Q: What does LAK on r²SCAN+rVV10 geometries give for 2H-stacked MoSe₂ (P63/mmc) in which carbon substitutes for 2.08% of the selenium atoms (impurity density 6.7×10²⁰ cm⁻³) (bulk layered crystal, periodic array of neutral dopants, at the undoped r2SCAN+rVV10 lattice, no spin-orbit coupling) (remark: not checked against measurements)?
A: The v/v0 of the valence band, unfolded, at the energy one hole per dopant would reach is 0.73, the unfolded VB spectral weight retention at the one-hole-per-dopant level is 86 %, the carbon share of the valence band at the level one hole per dopant would reach is 0.9 % and the percentage of valence-band character on the replaced atom in the pristine host at the Fermi energy set by one hole per dopant is 0.5 %.

Task: estimate the LAK on r²SCAN geometries result for Zn-doped SiGe (F-43m, 6.25% of Si sites substituted, 1.5×10²¹ cm⁻³) (ordered alloy, periodic array of neutral dopants, at the undoped r2SCAN lattice, no spin-orbit coupling) (remark: not checked against measurements; the band is ill-defined at some k-points; the mass is rough, as the band is strongly mixed).
Answer: v_doped/v_undoped (band velocity at the Fermi surface, supercell folding corrected) 0.96

Q: What does TASK on r²SCAN geometries give for InSb:Si (F-43m, N_Si = 2.3×10²⁰ cm⁻³, 1.56% of In sites) (periodic array of neutral dopants, at the undoped r2SCAN+rVV10 lattice, no spin-orbit coupling) (remark: not checked against measurements)?
A: The v_doped/v_undoped (band velocity at the Fermi surface, supercell folding corrected) is 0.99, the unfolded-band spectral weight at kF is 95 %, the fraction of the band's weight on silicon at the Fermi surface is 2.8 % and the wavefunction weight of the undoped band on the replaced atom at kF is 0.7 %.

Task: estimate the HSE06 on r²SCAN+rVV10 geometries result for 2H-stacked MoSe₂ (P63/mmc) in which tungsten substitutes for 4.17% of the molybdenum atoms (impurity density 6.7×10²⁰ cm⁻³) (bulk layered crystal, periodic array of neutral dopants, at the undoped r2SCAN+rVV10 lattice, no spin-orbit coupling) (remark: not checked against measurements).
Answer: doped-to-undoped conduction band velocity ratio at the filling level for one electron per dopant, corrected for supercell band folding 1.01, fraction of spectral weight remaining in the unfolded conduction band at the one-electron-per-dopant filling level 99 %, W character of the conduction band at the Fermi level corresponding to one electron per dopant 2.1 % and host CB weight on the substitution site before doping (at EF for one electron per dopant) 3.1 %